We ran DFT (LDA) on PbRuO₄ (#65) and found that its average DOS within approximately ±0.4 eV of the Fermi level is 0.614 states/eV per atom and its maximum local spin moment is 0.864 μB.
When ordered Bi₂Se₀.₅S₀.₅ (#156) is calculated with LDA (VWN), the average DOS within approximately ±0.4 eV of the Fermi level is 0.438 states/eV per atom.
When HfZrTi₂Si₈ (#8) is calculated with DFT (r2SCAN), the average DOS within approximately ±0.4 eV of the Fermi level is 0.250 states/eV per atom.
We ran DFT (LDA) on Mn₂FeNi₉ (#123) and found that its average DOS within approximately ±0.4 eV of the Fermi level is 1.021 states/eV per atom, its spin polarisation in the vicinity of the Fermi level is -5.50 % and its maximum local spin moment is 3.034 μB.
We ran DFT (LDA) on BiNbTe₄ (#31) and found that its average DOS within approximately ±0.4 eV of the Fermi level is 0.469 states/eV per atom.
We ran DFT-PBEsol on Ta3HfC2 (P63/mmc) and found that its average DOS within approximately ±0.4 eV of the Fermi level is 0.583 states/eV per atom.
We ran DFT (r2SCAN) on Sn₄S₅SeTe₂ (#8) (ε_biax = +1.5% in the (010) plane) (remark: doubtful: the average over energy may be far from the value at the Fermi level itself, and can even change the other way) and found that its average DOS within approximately ±0.4 eV of the Fermi level is 0.150 states/eV per atom.
We ran DFT-PBEsol on CoNi₃Si₈ (#65) and found that its average DOS within approximately ±0.4 eV of the Fermi level is 0.198 states/eV per atom.
When WCoSi (#38) (under uniaxial strain of -0.8% in the [010] direction) is calculated with DFT-PBE, the average DOS within approximately ±0.4 eV of the Fermi level is 0.596 states/eV per atom, the E_strain is 0.949 meV per atom and the σ_uniaxial (tensile > 0) is -3.058 GPa.
When VMo₃S₆Se₂ (#6) is calculated with GFN1-xTB (tight binding) (remark: doubtful: it relaxed to a cell whose proportions differ from the given one's by over 8%), the average DOS within approximately ±0.4 eV of the Fermi level is 0.473 states/eV per atom, the GH is 19.00 GPa, the polycrystalline Young's modulus (Hill) is 50.31 GPa and the ν_VRH is 0.324.
When Mo2WSe9 (P-3m1) is calculated with PBE+U, the average DOS within approximately ±0.4 eV of the Fermi level is 0.842 states/eV per atom.
When YScAuGa (#111) is calculated with DFT-PBEsol, the average DOS within approximately ±0.4 eV of the Fermi level is 0.779 states/eV per atom and the ΔE relative to the F-43m configuration is -4.347 meV per atom.
We ran DFT-PBEsol on TiRuO₄ (#113) (ε_biax = -1% in the (100) plane) and found that its average DOS within approximately ±0.4 eV of the Fermi level is 0.480 states/eV per atom, its E_strain is 1.470 meV per atom and its average in-plane normal stress (+ tensile, − compressive) is -2.149 GPa.
When Ti₃Ta₃C₄Si₂ (#156) (ε_biax = +0.8% in the (0001) plane) is calculated with DFT-PBE, the average DOS within approximately ±0.4 eV of the Fermi level is 0.377 states/eV per atom, the E_strain is 1.677 meV per atom and the average in-plane normal stress (+ tensile, − compressive) is 2.715 GPa.
We ran optB88-vdW on AlTaSe₄ (#187) (under 0.5 GPa) (remark: doubtful) and found that its average DOS within approximately ±0.4 eV of the Fermi level is 0.745 states/eV per atom.
When half-Heusler MnPdSb (spin polarization neglected) is calculated with DFT (LDA) (remark: doubtful), the average DOS within approximately ±0.4 eV of the Fermi level is 2.304 states/eV per atom.
When Pt₇NiGe₃Si₅ (#6) (ε_biax = -2.4% in the (001) plane) is calculated with DFT (r2SCAN), the average DOS within approximately ±0.4 eV of the Fermi level is 0.279 states/eV per atom.
We ran WC on ordered Hf₀.₂₅Ti₀.₇₅Si (#11) (P21/m-type order, 30% pairs of dissimilar atoms) and found that its average DOS within approximately ±0.4 eV of the Fermi level is 0.396 states/eV per atom.
We ran DFT-PBEsol on HfTaC₂ (#8) and found that its average DOS within approximately ±0.4 eV of the Fermi level is 0.254 states/eV per atom.
When TaWAl10 (P312) (+1.2% uniaxial strain along [11-20]) is calculated with DFT (r2SCAN) (remark: doubtful), the average DOS within approximately ±0.4 eV of the Fermi level is 0.268 states/eV per atom.
We ran DFT-PBEsol on MnFePtNi₉ (#99) and found that its average DOS within approximately ±0.4 eV of the Fermi level is 1.106 states/eV per atom, its spin polarisation in the vicinity of the Fermi level is -38.25 % and its maximum local spin moment is 3.138 μB.
When γ′-Fe₄C (#221) (spin-polarized, FM) is calculated with WC, the average DOS within approximately ±0.4 eV of the Fermi level is 0.970 states/eV per atom, the spin polarisation in the vicinity of the Fermi level is -50.27 % and the maximum local spin moment is 2.800 μB.
We ran DFT-PBEsol on perovskite SrVO₃ (spin-polarized, FM) and found that its average DOS within approximately ±0.4 eV of the Fermi level is 0.337 states/eV per atom and its spin polarisation in the vicinity of the Fermi level is 13.89 %.
We ran DFT-PBE on tungsten dioxide (WO₂) (#136) (at the lattice parameters of MnO₂) and found that its average DOS within approximately ±0.4 eV of the Fermi level is 0.483 states/eV per atom.
When VSn₄S₉Se (#156) is calculated with DFT (r2SCAN), the average DOS within approximately ±0.4 eV of the Fermi level is 0.160 states/eV per atom, the spin polarisation in the vicinity of the Fermi level is 80.61 % and the maximum local spin moment is 1.373 μB.
We ran DFT-PBE on ordered Mg₀.₅Hg₀.₅O₅ (#12) and found that its average DOS within approximately ±0.4 eV of the Fermi level is 0.363 states/eV per atom.
We ran DFT-PBE on W₂Fe₄ZnSn (#166) (spin polarization neglected) (remark: doubtful) and found that its average DOS within approximately ±0.4 eV of the Fermi level is 0.966 states/eV per atom.
We ran RPBE on Hf4Se5Te3 (Cm) (Cm order with 33% unlike pairs) and found that its average DOS within approximately ±0.4 eV of the Fermi level is 0.189 states/eV per atom.
We ran PBE+SOC on Zr₁₀CrSb₅ (#97) and found that its average DOS within approximately ±0.4 eV of the Fermi level is 0.836 states/eV per atom.
When CrFeCuGa (#99) (under 16 GPa) is calculated with DFT (LDA), the average DOS within approximately ±0.4 eV of the Fermi level is 0.991 states/eV per atom and the maximum local spin moment is 2.145 μB.
We ran r²SCAN+rVV10 on NbWO4 (Pmn21) and found that its average DOS within approximately ±0.4 eV of the Fermi level is 0.391 states/eV per atom.
When Sn₆Ge₅Si (#8) is calculated with PW91, the average DOS within approximately ±0.4 eV of the Fermi level is 0.096 states/eV per atom.